[RPBE] BaAs2 (No. 191): electronic density of states near the Fermi level (within about 0.4 eV) = 0.457 states/eV per atom
[vdW-DF-C09] WVSeSTe2 (No. 156), 2/2 superlattice: electronic density of states near the Fermi level (within about 0.4 eV) = 0.359 states/eV per atom, spin polarisation near the Fermi level = -24.47 %, highest spin moment of any atom = 0.850 μ_B
[DFT (PBEsol)] LiLaCdAs2 (Pmmm): electronic density of states near the Fermi level (within about 0.4 eV) = 0.336 states/eV per atom
[AM05] ZrTiSi2 (No. 31): electronic density of states near the Fermi level (within about 0.4 eV) = 0.383 states/eV per atom
[WC] TiNiCo2Si2 (No. 26), 1/1 superlattice: electronic density of states near the Fermi level (within about 0.4 eV) = 0.757 states/eV per atom
[DFT (PBEsol)] TaVN2 (No. 44): electronic density of states near the Fermi level (within about 0.4 eV) = 0.147 states/eV per atom
[WC] Cu3Ga (No. 194): electronic density of states near the Fermi level (within about 0.4 eV) = 0.296 states/eV per atom
[DFT (PBE)] NiPdGe2 (No. 31), 2/2 superlattice: electronic density of states near the Fermi level (within about 0.4 eV) = 0.334 states/eV per atom
[MS2] Ru2ZnGe (P4/mmm): electronic density of states near the Fermi level (within about 0.4 eV) = 0.892 states/eV per atom
[r2SCAN meta-GGA] ZrTaW (No. 74): electronic density of states near the Fermi level (within about 0.4 eV) = 0.692 states/eV per atom
[DFT (PBE)] YPtZn (No. 107): electronic density of states near the Fermi level (within about 0.4 eV) = 0.401 states/eV per atom
[r2SCAN meta-GGA] TaWMo4 (No. 65), 1/1 superlattice: electronic density of states near the Fermi level (within about 0.4 eV) = 0.492 states/eV per atom